Calculated properties

RPBE predicts that a single Cu adatom on Ru(0001) with Cr in a quarter of its top layer (remark: the same calculation in r2SCAN+rVV10 missed its lab check on metal adatoms; the added element's arrangement is assumed) has an adsorption energy from the free atom (negative if bound) of -2.834 eV.

r²SCAN+rVV10 gives a single Mo adatom on W(110) with Au in a quarter of its top layer (remark: this method missed its lab check on metal adatoms; the added element's arrangement is assumed) an adsorption energy from the free atom (negative if bound) of -5.153 eV.

r²SCAN+rVV10 predicts that a single Mo adatom on Cu(100) with Pt in a quarter of its top layer (remark: this method missed its lab check on metal adatoms; functionals disagree on its spin; the added element's arrangement is assumed) has an adsorption energy from the free atom (negative if bound) of -3.015 eV.

r²SCAN+rVV10 predicts that a single Ru adatom on Mo(110) with Ag in a quarter of its top layer (remark: this method missed its lab check on metal adatoms; the adatom is metastable, as it's lower once it enters or rearranges the surface; the added element's arrangement is assumed) has an adsorption energy from the free atom (negative if bound) of -6.182 eV.

r²SCAN+rVV10 gives Pd_1 on Co(0001) (remark: this method missed its lab check on metal adatoms) an adsorption energy from the free atom (negative if bound) of -3.890 eV.